Crystal, Space group, Case, Functional, Remark, Result
tetragonal ordered PbHf0.5Zr0.5O3, "P4/mmm, #123", -, DFT-PBEsol, doubtful, directionally averaged hole effective mass (harmonic mean) 1.644 mₑ
monoclinic ordered In0.5Ga1.5O3, "Cm, #8", [100] axis strained uniaxially by -1%, DFT-PBE, doubtful, directionally averaged hole effective mass (harmonic mean) 3.443 mₑ
monoclinic ordered In0.5Ga0.5AlO3, "Cm, #8", +4.5% (100) biaxial strain, PBE+D3(BJ), doubtful, directionally averaged hole effective mass (harmonic mean) 3.078 mₑ
orthorhombic ordered Sn0.25Ge0.75O2, "Immm, #71", -, DFT-PBE, -, directionally averaged hole effective mass (harmonic mean) 1.358 mₑ
monoclinic GeSi2O6, "C2, #5", +1% (100) biaxial strain, AM05, doubtful, directionally averaged hole effective mass (harmonic mean) 3.663 mₑ
cubic Ba2PSbO6, "Fm-3m, #225", -, PBE+D3, -, directionally averaged hole effective mass (harmonic mean) 0.968 mₑ
NaPF6, Fm-3m, -, AM05, doubtful, directionally averaged hole effective mass (harmonic mean) 6.364 mₑ
K5CuSb2, R-3m, +1.2% biaxial strain in the (0001) plane, DFT-PBEsol, doubtful, directionally averaged hole effective mass (harmonic mean) 1.024 mₑ
monoclinic InGaAlP3, "Cm, #8", -, DFT-PBEsol, -, directionally averaged hole effective mass (harmonic mean) 0.242 mₑ; isotropic shear modulus μ (Hill approximation) 42.49 GPa; Young's modulus (Voigt–Reuss–Hill average) 108.1 GPa; VRH Poisson's ratio 0.272; Vickers hardness HV from an empirical formula 6.416 GPa
monoclinic ordered GaSe0.625S0.375, "Cm, #8", -, DFT (LDA), -, directionally averaged hole effective mass (harmonic mean) 0.298 mₑ
monoclinic ordered W0.25Mo0.75O3, "Pm, #6", shear strain of +2.25% between the [010] and [100] directions, rev-vdW-DF2, -, directionally averaged hole effective mass (harmonic mean) 1.798 mₑ; strain energy 1.391 meV per atom; tangential stress 1.550 GPa
monoclinic ordered BiSc0.5In1.5N3, "C2, #5", -, DFT-PBEsol, doubtful, directionally averaged hole effective mass (harmonic mean) 0.313 mₑ